{"compound": "barium titanium tin oxide Ba2TiSnO6", "space_group": "Pmm2, orthorhombic", "system": "at 3 GPa", "method": "DFT (PBE)", "volume per atom [Å³ per atom]": 13.8}
{"compound": "scandium(III) telluride", "system": "two-dimensional (2D) nanosheet, +1% uniaxial strain along a shortest lattice vector", "method": "DFT (PBE)", "conduction band minimum below the vacuum level [eV]": 4.72}
{"compound": "hafnium titanate", "space_group": "I-4m2, tetragonal", "system": "+1% biaxial strain in the (110) plane", "method": "CHGNet 0.3.0 (machine-learned potential)", "volume per atom [Å³ per atom]": 13.1}
{"compound": "zinc-blende ZnO", "system": "+2% biaxial strain in the (111) plane", "method": "PBEsol+D3(BJ)", "lowest zone-center optical phonon frequency (negative if imaginary) [1/cm]": 407.7}
{"compound": "Cd2ZrHfO6", "space_group": "P4/mmm", "system": "on the lattice of Cd2ZrTiO6", "method": "DFT-LDA", "calculated energy gap [eV]": 0.00}
{"compound": "FeCo2Au4", "space_group": "R-3m", "method": "EAM (force field)", "polycrystalline shear modulus in the Voigt-Reuss-Hill approximation [GPa]": 43.97, "Hill Young's modulus EH [GPa]": 121.4, "c11 [GPa]": 249.4, "c12 [GPa]": 143.8, "c13 [GPa]": 122.5, "c33 [GPa]": 242.7}
{"compound": "WPN3", "space_group": "Amm2, orthorhombic", "system": "+1% biaxial strain in the (010) plane", "method": "DFT (PBEsol)", "remark": "doubtful", "electronic density of states near the Fermi level (within about 0.2 eV) [states/eV per atom]": 0.121}
{"compound": "ilmenite-type zinc metasilicate", "space_group": "R-3, rhombohedral", "method": "HSE06@PBE", "calculated Eg (direct) [eV]": 5.608}
{"compound": "MoSeTe", "space_group": "P63mc", "method": "TPSS", "directional harmonic mean hole mass ⟨1/mh*⟩⁻¹ [mₑ]": 1.142}
{"compound": "hafnium tantalum carbide HfTa2C3", "space_group": "Immm, orthorhombic", "method": "DFT-LDA", "a [Å]": 3.151, "unit-cell parameter b [Å]": 4.462, "lattice parameter c [Å]": 9.461, "density [g/cm3]": 14.39, "average distance from each atom to its closest neighbor [Å]": 2.217, "shortest Ta nearest-neighbour distance [Å]": 2.212}
{"compound": "AuCu3OS", "space_group": "R3m", "system": "on the lattice of AgCu3OS", "method": "MACE-MPA-0 (machine-learned potential)", "remark": "doubtful: it relaxed to a cell whose proportions differ from the given one's by over 8%", "polycrystalline shear modulus in the Voigt-Reuss-Hill approximation [GPa]": 4.28, "Hill Young's modulus EH [GPa]": 12.47, "c11 [GPa]": 47.91, "c12 [GPa]": 42.73, "c13 [GPa]": 58.13, "c33 [GPa]": 92.61}
{"compound": "gamma-TiFeH2", "space_group": "Cmmm, orthorhombic", "system": "started as P2/m", "method": "MACE-MPA-0 (machine-learned potential)", "remark": "not the ground state", "relative total energy (Cmmm phase taken as zero) [meV/atom]": -0.01}